Calculated properties

Formula & Symmetry & Case & Theory & Result \\
\hline
Al1 Ca3 N3 & #14 & Al-on-N antisite, crystallographic site 4e, x/a = 0.34, y/b = 0.07, z/c = 0.68 & r2SCAN with HSE06 band edges & charge-state transition level (4+/3+) referenced to the VBM 1.56 eV; charge-state transition level (4+/3+) under the CBM 2.08 eV; charge-state transition level (3+/1+) referenced to the VBM 2.22 eV; charge-state transition level (3+/1+) under the CBM 1.42 eV; charge-state transition level (1−/2−) referenced to the VBM 2.94 eV; charge-state transition level (1−/2−) under the CBM 0.70 eV \\
N6 Sc5 Y1 & #12 & N-site vacancy, Wyckoff site 4i, x = 0.26, y = 0, z = 0.74 & DD-RSH-CAM & charge-state transition level (3+/2+) referenced to the VBM 0.10 eV; charge-state transition level (3+/2+) under the CBM 0.87 eV \\
Ba1 Ga1 N1 (1 1 2̄) & #12 & Ga-terminated, with Ba₂N₂ beneath & r2SCAN & E_surf 0.55 J m-2 \\
HfZrO4 & Pc & Al on Hf's site next to Mg on Hf's site, an ordered alloy & r2SCAN & metastable charge-state transition level (2−/3−) referenced to the VBM 0.84 eV \\